First-principles data

We ran LDA on monoclinic Ga2AlPSe3 [Cm, No. 8] (remark: doubtful: it includes the strain energy of another functional's geometry) and found that its formation energy is -0.58 eV per atom.
When trigonal CdBe7S5Se3 [P3m1, No. 156] is calculated with GGA-PBEsol, the formation energy is -0.88 eV per atom.